Calculated properties

ZrAuZn (P-6m2) by r2SCAN → permittivity at 633 nm (ε1) -3.9, permittivity at 633 nm (ε2) 22
TaFe2 (Fd-3m) by r2SCAN → magnetic moment 1.39 μB/atom
Zr10Sn3Sb3 (P-62m) by r2SCAN (remark: metallic, and in good metals electrons carry most of the heat) → bulk over shear modulus 3.40, longitudinal sound speed 4.48 km/s, transverse sound speed 2.06 km/s, mean sound speed 2.32 km/s, Debye temperature 244 K, minimum lattice thermal conductivity 0.60 W/(m K)
CeZrSe4 (C2/m) by r2SCAN+rVV10 shifted to the HSE06 gap → refractive index at long wavelengths 2.90, electronic permittivity 8.43, refractive index at 589 nm 3.60, birefringence at long wavelengths 0.481, birefringence at 589 nm 0.798, onset of direct absorption at 1 per μm 1.92 eV
Ni5SnSe2 (I4/mmm) by r2SCAN+rVV10 → calculated band gap 0.00 eV
KUSiO5 (C2/c) by r2SCAN+U → formation energy -3.14 eV/atom
Nb2Ni2Pt (P4/mbm) by r2SCAN → electrons per atom (filled shells, Nb 4d) 4.3, band centre from the Fermi level (filled shells, Nb 4d) -2.97 eV, electrons per atom (filled shells, Ni 3d) 8.7, band centre from the Fermi level (filled shells, Ni 3d) -2.76 eV, electrons per atom (filled shells, Pt 5d) 8.9, band centre from the Fermi level (filled shells, Pt 5d) -4.06 eV
CrSn2O5 (P-1) by HSE06 → calculated least direct gap 0.26 eV
Mg2NiIr (P4/mmm) by r2SCAN → electrons per atom (filled shells, Ni 3d) 9.1, band centre from the Fermi level (filled shells, Ni 3d) -1.37 eV, electrons per atom (filled shells, Ir 5d) 8.7, band centre from the Fermi level (filled shells, Ir 5d) -2.15 eV
PbGeSbO6 (P-31c) by r2SCAN → states at Fermi level with spin-orbit coupling 0.24 per eV per atom
KGeBrF2 (P21/m) by r2SCAN+rVV10 → distance to the next valence band 0.00 eV
RbTcI6 (C2/m) by r2SCAN+rVV10 → site moments (Tc) 2.21 μB
NaPbBiO3 (P21/m) by r2SCAN+rVV10 shifted to the HSE06 gap → onset of direct absorption at 1 per μm 3.20 eV, calculated onset above band gap 0.09 eV, onset of direct absorption at 10 per μm 3.86 eV, direct absorption at 589 nm 0.00 per μm, efficiency of an ideal solar cell 0.5 μm thick by direct absorption 2.5 %
InCr5S8 (C2/m) by r2SCAN shifted to the HSE06 gap → refractive index at 589 nm (at 21° from a) 3.40, refractive index at 589 nm (at 35° from c) 3.56, refractive index at 589 nm (along b) 3.66
VOCl3 (Pnma) by r2SCAN+rVV10 → hole mass (along a) 2.2 m_e, hole mass (along b) 2.6 m_e, hole mass (along c) 8.7 m_e
Y2Sc5 (C2/m) by r2SCAN → log moment slope with log volume 0.57, hydrostatic bulk modulus 47.9 GPa
IrPd2In4 (I4/mmm) by r2SCAN → reflectance (450 nm) 45 %, reflectance (550 nm) 43 %, reflectance (633 nm) 42 %, reflectance (650 nm) 43 %
KLiCN2 (P2/c) by r2SCAN + spin-orbit coupling → r2SCAN gap with the coupling 4.17 eV
HfTiAs2Te2 (Imm2) by r2SCAN → interband ε2 (3 eV) 16, interband ε2 (5 eV) 11
C10H8CdCl4N2 (P21/c) by r2SCAN+rVV10 → nearest neighbours (H–C) 1.08 Å, nearest neighbours (N–C) 1.34 Å, nearest neighbours (C–C) 1.39 Å, nearest neighbours (C–Cl) 1.73 Å, nearest neighbours (N–Cd) 2.37 Å, nearest neighbours (Cd–Cl) 2.64 Å
Ni2MnGa (I4/mmm) by r2SCAN → resistivity times mean free path along worst axis 12.5 ×10⁻¹⁶ Ω m², spin polarisation of current 60 %
Zn2GeSiN4 (I-42m) by r2SCAN → distance to the next valence band 0.00 eV
PbCuAsS3 (Pmn21) by r2SCAN shifted to the HSE06 gap + spin-orbit coupling → calculated onset above band gap 0.57 eV, onset of direct absorption at 10 per μm 2.41 eV, direct absorption at 589 nm 3.3 per μm, efficiency of an ideal solar cell 0.5 μm thick by direct absorption 19.3 %
PrCo2B2C (I4/mmm) by r2SCAN → states at the Fermi level 0.34 per eV per atom